Formula; Symmetry; Theory; Calculated E_g [eV]
RbHI2; I4/mcm; HSE06; 4.78